{"formula": "Os/Co3/Cu2 heterostructure", "xc": "Quantum ESPRESSO (ultrasoft)", "workfunction [eV]": 4.62, "capping-layer work of separation W_sep [J/m²]": 3.74}
{"formula": "HfZr2Ir3Sb3", "sg": "Imm2, #44", "xc": "r2SCAN+D4", "cell volume per atom [Å3/atom]": 20.9}
{"formula": "potassium pentafluorotellurate (KTeF5)", "sg": "Pnma, #62", "xc": "r²SCAN", "formation energy [eV per atom]": -2.57}
{"formula": "KSr2Br5", "sg": "I4/mcm, #140", "xc": "r²SCAN", "cell volume per atom [Å3/atom]": 32.4}
{"formula": "TiNH", "sg": "F-43m", "case": "(110) surface", "xc": "r2SCAN+rVV10", "surface formation energy [J/m²]": 1.15}
{"formula": "Ca in a 400 nm thick Ga20In16N36 layer doped to 3 × 10¹⁶ cm⁻³", "xc": "SRH generation in a device model with HSE06 levels and capture coefficients", "decimal logarithm of the dark-current density Jd [A/cm²]": -23.9}
{"formula": "Ba2ThP2", "sg": "P-3m1", "xc": "r2SCAN+rVV10", "maximum atomic magnetic moment μ_max [Bohr magnetons]": 0.11, "μ0M [T]": 0.02, "spin polarization ratio at the Fermi energy (absolute value) [%]": 36}
{"formula": "sodium hexafluorohafnate (Na2HfF6)", "sg": "P-1, #2", "xc": "r²SCAN", "mass density [g/cm^3]": 4.72, "energy of cohesion [eV per atom]": 5.19}
{"formula": "LuBiO4", "sg": "I-4m2", "xc": "r2SCAN+rVV10", "formation energy [eV per atom]": -2.16}
{"formula": "LuGaGeO5", "sg": "Pbam, #55", "xc": "r²SCAN", "mass density [g/cm^3]": 7.67, "formation energy ΔEcp relative to the most competing phases [meV per atom]": 34, "energy of cohesion [eV per atom]": 5.72}
{"formula": "Ga2SnO4Cl2", "sg": "C2/m, #12", "xc": "r2SCAN+rVV10", "mh* along the heaviest direction [m0]": 9.41, "VB1–VB2 splitting at the VBM [eV]": 0.31, "minimum interband spacing to the next-higher band over near-edge electron states [eV]": 2.92, "minimum splitting between the top two valence bands near the VBM [eV]": 0.03}
{"formula": "cubic yttrium oxyfluoride", "sg": "F-43m, #216", "xc": "TASK", "calculated smallest vertical gap minus fundamental gap at the TASK level [eV]": 0.05}
{"formula": "Co5Ir3P4", "sg": "P-42m, #111", "xc": "r²SCAN", "net spin moment [μB/atom]": 0.00}
{"formula": "(001)-oriented Sc2Pt2Hg surface", "sg": "P4mm, #99", "xc": "r2SCAN+rVV10", "surface formation energy [J/m²]": 0.85}
{"formula": "Cs2Ba8Pt3Au7", "sg": "Amm2, #38", "xc": "GGA-PBE", "mass density [g/cm^3]": 7.99, "formation energy ΔEcp relative to the most competing phases [meV per atom]": 29, "energy of cohesion [eV per atom]": 3.38, "N(EF) [per eV per atom]": 0.55}
{"formula": "YCo2B2", "sg": "I4/mmm", "case": "(001) surface, another cut, no spin", "xc": "r²SCAN", "surface formation energy [J/m²]": 2.11}